DFT results

At the r²SCAN with HSE06 band edges level, N on Ga's site in La2GaN3 in C2/c (remark: further charges may be stable) shows an ε(−2/−3) − E<sub>v</sub> of 1.58 eV and an E<sub>c</sub> − ε(−2/−3) of 1.05 eV. According to r²SCAN, a neutral Ge vacancy in epsilon1-Cu3Ge in Pmmn (Ge-rich) (remark: ends as Cu on Ge's site, 4.5 Å from a vacancy of Cu) has a change in net magnetic moment of 0.0 μB. According to r²SCAN+SOC, MnCa<sub>2</sub>O<sub>4</sub> in Pbam, no. 55 has a magnetic anisotropy energy density of 0.094 MJ/m³ and a magnetic anisotropy energy (MAE) of 0.048 meV per magnetic atom. At the r²SCAN level, the 189Os Mössbauer effect in OsCd<sub>2</sub>K<sub>3</sub>O<sub>6</sub> in C2/m, no. 12 shows an Os quadrupole coupling constant of 3.02 mm/s, a V<sub>zz</sub>(Os) of 4.25 ×10²¹ V/m² and a η<sub>Q</sub>(Os) of 0.26.